DFT results

Crystal; Space group; Case; Theory; Result
zinc-blende GeC; F-43m; -; r2SCAN; "density 5.90 g/cm³; energy above competing phases 368 meV/atom; cohesive energy 5.38 eV/atom"
triclinic CaEuTbNbO6; P-1; -; r2SCAN; "free path beyond which half of the heat is carried at 300 K by the Boltzmann equation in r2SCAN 22.1 nm; share of the heat-carrying phonons' scattering that is by four-phonon collisions at 300 K by the Boltzmann equation in r2SCAN 11.8 %"
monoclinic Ag2MgGeS4; Pc; temperature: 300; derived from AMSET without the carriers' screening of phonons (r2SCAN's bands fitted to HSE06's, with spin-orbit coupling), and from the phonons' Boltzmann equation (r2SCAN); peak figure of merit with electrons at 900 K for the lattice scaled from 300 K 0.92
rhombohedral LiNbF6; R-3; -; r2SCAN; calculated least direct gap 6.17 eV